Computed values

When the (100) orthorhombic B4 Ce1 Re1 surface (Pbam) (top layer B (out of CeReB), then B, CeRe (out of CeReB), B, B, B, B, CeReB, B, B, CeReB and B) is calculated with r2SCAN, the γ$_{surf}$ is 2.56 J m-2. We ran r2SCAN on the (010) orthorhombic Al2 Au1 Ti3 surface (Cmmm) (top layer Ti, then Al) and found that its γ$_{surf}$ is 1.80 J m-2. We ran r2SCAN on the (010) monoclinic Ag1 F6 O2 S1 Sb1 surface (P2$_1$/c) (top layer O (out of SO), then F, O, S (out of SO), 2 F, Ag (out of AgSb), Sb (out of AgSb), 2 F, O (out of SO), F, F, F, O, S (out of SO) and 2 F) and found that its γ$_{surf}$ is 0.19 J m-2. When the (201) tetragonal Mo2 O8 Pr1 Tl1 surface (P4/nnc) (top layer O (out of Mo$_2$O$_2$), then O, a half layer of Mo$_2$O$_2$, O, TlPrO$_2$, O, O, Mo$_2$O (out of Mo$_2$O$_2$) and O) is calculated with r2SCAN, the γ$_{surf}$ is 0.44 J m-2. In the lab, SiO2 (amorphous) shows a mean surface energy of 0.27 J/m² (surface enthalpy). When the (21$\bar{3}$0) hexagonal silicon dioxide surface (P6$_3$22) (top layer O, then Si$_2$O, O and O) is calculated with r2SCAN, the γ$_{surf}$ is 1.51 J m-2. We ran r2SCAN on the (001) tetragonal Ag2 Zr1 surface (I4/mmm) (top layer Ag, then Zr) and found that its γ$_{surf}$ is 1.48 J m-2. When the (31$\bar{1}$) monoclinic lanthanum pyrosilicate surface (C2/m) (top layer Si, then LaO) is calculated with r2SCAN, the γ$_{surf}$ is 0.86 J m-2. When the (11$\bar{2}$0) rhombohedral Hg1 Mg1 S1 Se1 surface (R3m) (top layer Hg1 Mg1 S1 Se1, then Hg1 Mg1 S1 Se1) is calculated with r2SCAN+rVV10, the γ$_{surf}$ is 0.46 J m-2. We ran r2SCAN+rVV10 on the (100) orthorhombic antiperovskite Sr$_3$SiO surface (top layer 2 Sr, then Si) and found that its γ$_{surf}$ is 0.76 J m-2. When the (11$\bar{2}$6) rhombohedral lithium hexafluorotantalate surface (R$\bar{3}$) (top layer a half layer of F, then F, a half layer of F and LiTa) is calculated with r2SCAN, the γ$_{surf}$ is 0.22 J m-2. When the (101) orthorhombic nickel monogermanide surface (Pnma) (top layer Ge, then Ge and 2 Ni) is calculated with r2SCAN, the γ$_{surf}$ is 1.50 J m-2. We ran r2SCAN+rVV10 on the (20$\bar{1}$) monoclinic Ba2 Ca1 Se4 Sr1 surface (P2/m) (top layer a half layer of SrCa, then Se) and found that its γ$_{surf}$ is 0.84 J m-2. When the (100) orthorhombic B1 Ba1 Pd4 surface (Pnma) (top layer Ba, then 2 Pd) is calculated with r2SCAN, the γ$_{surf}$ is 1.23 J m-2. When the (101) orthorhombic B2 Ce1 Ru1 surface (Pnma) (top layer Ru, then 2 Ce) is calculated with r2SCAN, the γ$_{surf}$ is 1.79 J m-2. When the (20$\bar{1}$) monoclinic S1 Se1 Si1 surface (C2/m) (top layer S, then Se) is calculated with r2SCAN+rVV10, the γ$_{surf}$ is 0.11 J m-2. We ran r2SCAN on the (010) surface of alpha'-Sr2SiO4 (Pnma) (ending in O over Sr2SiO2) and found that its γ$_{surf}$ is 0.90 J m-2. When the (110) surface of rock-salt CsF (Fm-3m) (ending in half a plane of CsF over CsF) is calculated with r2SCAN, the γ$_{surf}$ is 0.23 J m-2. We ran r2SCAN on the (001) orthorhombic triiron nitride surface (C222$_1$) (top layer a half layer of N, then 3 Fe) and found that its γ$_{surf}$ is 1.91 J m-2. When the (001) monoclinic Co1 Ir3 surface (C2/m) (top layer a half layer of Co, then Ir) is calculated with r2SCAN, the γ$_{surf}$ is 2.94 J m-2. When the (11$\bar{2}$0) rhombohedral As1 Cu1 S1 Si1 surface (R3m) (top layer As1 Cu1 S1 Si1, then As1 Cu1 S1 Si1) is calculated with r2SCAN, the γ$_{surf}$ is 0.63 J m-2. When the (101) monoclinic As2 Ga2 Sr1 surface (P2/m) (top layer Sr, then Ga) is calculated with r2SCAN, the γ$_{surf}$ is 0.85 J m-2. When the (100) surface of KLi2BO3 (Pnma) (ending in K over O) is calculated with r2SCAN, the γ$_{surf}$ is 0.63 J m-2. We ran r2SCAN on the (101) orthorhombic Mn3 Sn2 surface (Pnma) (top layer Sn, then 2 Mn) and found that its γ$_{surf}$ is 1.00 J m-2. When the (001) monoclinic Au2 Ca5 surface (C2/c) (top layer CaAu, then Ca) is calculated with r2SCAN, the γ$_{surf}$ is 0.67 J m-2. We ran r2SCAN on the (001) surface of Ta2Si (Pnma) (ending in Ta over Si) and found that its γ$_{surf}$ is 2.64 J m-2. We ran r2SCAN on the (100) tetragonal B1 Ca1 N1 Rh1 surface (P4/nmm) (top layer B1 Ca1 N1 Rh1, then B1 Ca1 N1 Rh1) and found that its γ$_{surf}$ is 1.58 J m-2. When the (130) orthorhombic Bi3 In1 S6 surface (Cmc2$_1$) (top layer S, then BiS) is calculated with r2SCAN+rVV10, the γ$_{surf}$ is 0.45 J m-2. We ran r2SCAN on a (100)-oriented surface of zinkosite (anhydrous zinc sulfate) (top layer a half layer of Zn, then 3 O) and found that its γ$_{surf}$ is 0.71 J m-2. We ran r2SCAN on the (111) cubic La3 Sn1 surface (Pm$\bar{3}$m) (top layer La3 Sn1, then La3 Sn1) and found that its γ$_{surf}$ is 0.79 J m-2. When the (001) monoclinic Ba1 Pd1 Sn1 surface (P2$_1$/c) (top layer Pd, then BaSn) is calculated with r2SCAN, the γ$_{surf}$ is 0.85 J m-2. When the (010) monoclinic Ba1 Bi1 Pd2 Sn1 surface (P2$_1$/m) (top layer Ba1 Bi1 Pd2 Sn1, then Ba1 Bi1 Pd2 Sn1) is calculated with r2SCAN+rVV10, the γ$_{surf}$ is 0.92 J m-2. When the (001) tetragonal Pt2 Rh1 Sb1 surface (P4/mmm) (top layer a half layer of RhSb, then 2 Pt) is calculated with r2SCAN, the γ$_{surf}$ is 1.40 J m-2.